1. monoclinic Si8C2Sn3Ge3 (C2): optB88-vdW (remark: doubtful: it includes the strain energy of another functional's geometry) ΔH_mix relative to Si4CGe3 (Pmm2) and Si4CSn3 (Pmm2) 20.64 meV/atom